DFT results

Q: What does ωB97X-D3(BJ) give for gas-phase ligand exchange between RuOF4 and SiH3N(CH3)2 to form RuO(N(CH3)2)F3 and SiH3F?
A: The ΔS_rxn at 298 K and 1 bar is -6.8 J/(mol K).

Task: estimate the ωB97X-D3(BJ) result for the gas-phase oxidative addition Rh(Me-amd)(CO)2 + SiH2Cl2 → Rh(Me-amd)(SiH2Cl)Cl(CO)2 (Me-amd: N,N'-dimethylacetamidinate) (remark: the path may end in a higher isomer of the product).
Answer: ΔS_rxn at 298 K and 1 bar -181.2 J/(mol K) and zero-point energy correction to the reaction enthalpy 5.8 kJ mol⁻¹

Q: What does ωB97X-D3(BJ) give for the gas-phase oxidative addition Rh(EtCp) + HI → RhH(EtCp)I?
A: The ΔS_rxn at 298 K and 1 bar is -163.5 J/(mol K) and the zero-point energy correction to the reaction enthalpy is 12.7 kJ mol⁻¹.

Q: What does ωB97X-D3(BJ) give for the gas-phase protolysis MoCl4 + PH3 → Mo(PH2)Cl3 + HCl?
A: The ΔS_rxn at 298 K and 1 bar is 14.4 J/(mol K) and the zero-point energy correction to the reaction enthalpy is -3.4 kJ mol⁻¹.

Task: estimate the ωB97X-D3(BJ) result for the formation of IrH(CH2CHCH2)(CH3O)(CO)2 from Ir(CH2CHCH2)(CO)2 and CH3OH by gas-phase oxidative addition.
Answer: ΔS_rxn at 298 K and 1 bar -177.3 J/(mol K) and zero-point energy correction to the reaction enthalpy 2.2 kJ mol⁻¹

Task: estimate the ωB97X-D3(BJ) result for gas-phase ligand exchange between Mo(CH3)Cl4 and Al(CH3)3 to form Mo(CH3)2Cl3 and Al(CH3)2Cl.
Answer: ΔS_rxn at 298 K and 1 bar -6.8 J/(mol K) and zero-point energy correction to the reaction enthalpy 4.6 kJ mol⁻¹

Q: What does ωB97X-D3(BJ) give for the gas-phase abstraction by NH2 from Cu(iPr-amd), giving Cu(CH3CH(CH2)NC(CH3)NCH(CH3)CH3) and NH3 (iPr-amd: N,N'-diisopropylacetamidinate)?
A: The ΔS_rxn at 298 K and 1 bar is -7.2 J/(mol K) and the zero-point energy correction to the reaction enthalpy is 6.8 kJ mol⁻¹.

Q: What does ωB97X-D3(BJ) give for the gas-phase reaction HfI4 + B(OH)(OSiH3)2 → Hf(OB(OSiH3)2)I3 + HI (second reactant: a molecular model of boron's hydroxyl; surface modeled: silica) (remark: the new group bends back onto the metal, which a surface may not allow)?
A: The ΔS_rxn at 298 K and 1 bar is -18.8 J/(mol K).

Q: What does ωB97X-D3(BJ) give for the gas-phase reaction Rh(C5H5)(C4H6) + PH3 → Rh(CH2CHCHCH2)(PH2) + C5H6?
A: The ΔS_rxn at 298 K and 1 bar is 43.1 J/(mol K) and the zero-point energy correction to the reaction enthalpy is 3.0 kJ mol⁻¹.

Q: What does ωB97X-D3(BJ) give for the protonolysis reaction Sn(CH3)4(g) + CH3CH2OH(g) → Sn(CH3CH2O)(CH3)3(g) + CH4(g)?
A: The ΔS_rxn at 298 K and 1 bar is -12.8 J/(mol K) and the zero-point energy correction to the reaction enthalpy is -2.5 kJ mol⁻¹.

Q: What does ωB97X-D3(BJ) give for the gas-phase protolysis GaF3 + CH3CH2OH → Ga(CH3CH2O)F2 + HF?
A: The ΔS_rxn at 298 K and 1 bar is -10.3 J/(mol K) and the zero-point energy correction to the reaction enthalpy is -5.8 kJ mol⁻¹.

Task: estimate the ωB97X-D3(BJ) result for the gas-phase oxidative addition Ru(CH2CHCH2)2 + H2O → RuH(CH2CHCH2)2(OH).
Answer: ΔS_rxn at 298 K and 1 bar -155.8 J/(mol K) and zero-point energy correction to the reaction enthalpy 11.8 kJ mol⁻¹

Task: estimate the ωB97X-D3(BJ) result for the gas-phase oxidative addition IrCp(CO) + HBr → IrHCpBr(CO).
Answer: ΔS_rxn at 298 K and 1 bar -160.3 J/(mol K) and zero-point energy correction to the reaction enthalpy 13.1 kJ mol⁻¹

Q: What does ωB97X-D3(BJ) give for the gas-phase ligand exchange Ti(N(CH3)2)2Cl2 + Zn(C2H5)2 → Ti(N(CH3)2)2(C2H5)Cl + Zn(C2H5)Cl?
A: The ΔS_rxn at 298 K and 1 bar is -5.2 J/(mol K) and the zero-point energy correction to the reaction enthalpy is -1.6 kJ mol⁻¹.

Q: What does ωB97X-D3(BJ) give for the protonolysis reaction MoOCl4(g) + HBr(g) → MoOBrCl3(g) + HCl(g)?
A: The ΔS_rxn at 298 K and 1 bar is 10.9 J/(mol K) and the zero-point energy correction to the reaction enthalpy is 0.5 kJ mol⁻¹.

Q: What does ωB97X-D3(BJ) give for the formation of Sc(SiHBrCl)Br2 from ScBr3 and SiHCl via gas-phase insertion (remark: a species has a lower isomer; the bond is only partly broken in the product)?
A: The ΔS_rxn at 298 K and 1 bar is -156.9 J/(mol K) and the zero-point energy correction to the reaction enthalpy is 9.0 kJ mol⁻¹.

Q: What does ωB97X-D3(BJ) give for the gas-phase protolysis Cu(hfac)(vtms) + H2O2 → Cu(vtms)(OOH) + Hhfac (Hhfac: hexafluoroacetylacetone (enol), hfac: hexafluoroacetylacetonate, vtms: vinyltrimethylsilane, SiC5H12)?
A: The ΔS_rxn at 298 K and 1 bar is 32.6 J/(mol K) and the zero-point energy correction to the reaction enthalpy is 0.8 kJ mol⁻¹.

Q: What does ωB97X-D3(BJ) give for gas-phase ligand exchange between HfF4 and BCl3 to form HfClF3 and BCl2F?
A: The ΔS_rxn at 298 K and 1 bar is 20.4 J/(mol K) and the zero-point energy correction to the reaction enthalpy is 2.0 kJ mol⁻¹.

Task: estimate the PBE0-D3(BJ) result for the gas-phase reaction Rh(C5Me5)(chd) + NH3 → Rh(NH2)(chd) + C5Me5H (chd: 1,3-cyclohexadiene) (remark: not checked against measurements).
Answer: entropy of reaction at 298 K and 1 bar 52 J/(mol K)

Task: estimate the ωB97X-D3(BJ) result for the gas-phase reaction Al(CH3CH(CH3)O)(CH3)2 + Si(NH2)(OSiH3)3 → Al(NHSi(OSiH3)3)(CH3)2 + CH3CH(CH3)OH (second reactant: a molecular model of an amino group on oxide; surface modeled: silicon oxynitride) (remark: the pair has a much lower bound form, so the molecule may stay on the site instead; the new group bends back onto the metal, which a surface may not allow).
Answer: ΔS_rxn at 298 K and 1 bar -42.3 J/(mol K) and zero-point energy correction to the reaction enthalpy 2.2 kJ mol⁻¹

Q: What does ωB97X-D3(BJ) give for VOCl3 + Si2Cl6 → VO(SiCl3)Cl2 + SiCl4 (silylation, gas phase) (remark: a species has a lower, rearranged form)?
A: The ΔS_rxn at 298 K and 1 bar is 5.1 J/(mol K) and the zero-point energy correction to the reaction enthalpy is -0.8 kJ mol⁻¹.

Q: What does ωB97X-D3(BJ) give for the gas-phase reaction Mo(N(CH3)2)4 + SiH(NH2)3 → MoH(N(CH3)2)3 + Si(NH2)3(N(CH3)2) (second reactant: a molecular model of a hydride on nitride; surface modeled: silicon nitride)?
A: The ΔS_rxn at 298 K and 1 bar is 33.4 J/(mol K) and the zero-point energy correction to the reaction enthalpy is -4.0 kJ mol⁻¹.

Task: estimate the ωB97X-D3(BJ) result for the gas-phase abstraction Ir(cod)Cp + H → Ir(cyclo[CH2CH2CHCHCH2CHCHCH])Cp + H2 (cod: 1,5-cyclooctadiene).
Answer: ΔS_rxn at 298 K and 1 bar 28.2 J/(mol K) and zero-point energy correction to the reaction enthalpy -11.7 kJ mol⁻¹

Task: estimate the ωB97X-D3(BJ) result for gas-phase ligand exchange between SiF4 and SiH2Cl2 to form SiHF3 and SiHCl2F.
Answer: ΔS_rxn at 298 K and 1 bar 18.8 J/(mol K) and zero-point energy correction to the reaction enthalpy 0.5 kJ mol⁻¹